Within HSE, GdIr<sub>2</sub> in Fd-3m is found to have a lattice constant a of 7.549 Å. In the lab, it shows a = 7.55 Å (C15 Cu2Mg type).
alpha-tin in Fd-3m was studied in optB86b-vdW, where its elastic stiffness constant C<sub>33</sub> equals 57.9 GPa, its elastic stiffness constant C<sub>44</sub> equals 26.2 GPa and its elastic stiffness constant C<sub>66</sub> equals 26.2 GPa. In experiments on Sn (Fd-3m), the C44 is 36.2 GPa (semiconducting form).